DFT results

When Ni4TlPb4Bi8 (space group P21) is calculated with r2SCAN, the volume per atom is 29.6 Å³ per atom.